Computed values

According to RPBE, an unsaturated bond on a Si atom bonded to three C atoms, close to the interface of SiO2 on the polar faces of 4H-SiC, model 2 (0.7 Å into the 4H-SiC from interface 1, the Si face, (0001), of 4H-SiC against SiO2, total charge 0, reaction: Si• + H2 → Si-H + H) (remark: one path at one site in one model; the end is hardly a minimum; the same calculation in HSE06 missed its lab check) has a final-state energy on the reaction path, measured from the unreacted neutral dangling bond and isolated H2 of 1.59 eV.